Simulation summary

rev-vdW-DF2 predicts that the tungsten molybdenum selenide WMo₂Se₆ [P6̄m2, hexagonal] has a volume of 21.2 Å³/atom.

PET-OMat-S (machine-learned potential) gives Bi₂SbS₄ [Imma, orthorhombic] (uniaxial [100] strain of -2%) a volume of 27.0 Å³/atom.

r2SCAN gives Pd₂Rh₂SbAs [P4mm, tetragonal] (uniaxial [110] strain of -1%) a volume of 16.5 Å³/atom.

rVV10 predicts that C₈H₂₆Al₂N₄ [P1̄, triclinic] (pressure: 4.5 GPa) has a volume of 6.8 Å³/atom.

PET-OMAD-S+D3(BJ) (machine-learned potential) gives the magnesium zinc oxide MgZn₇O₈ [Cm, monoclinic] ((100) plane strained biaxially by +0.8%) a volume of 11.7 Å³/atom.

LDA predicts that CS₂ [Pnma, orthorhombic] has a volume of 22.1 Å³/atom.

PBEsol gives AlCa₂NS₂ [Cmc2₁, orthorhombic] a volume of 20.8 Å³/atom.

HSE06 predicts that Y2OsPt3Si4 [P-4m2] has a volume of 16.8 Å³/atom.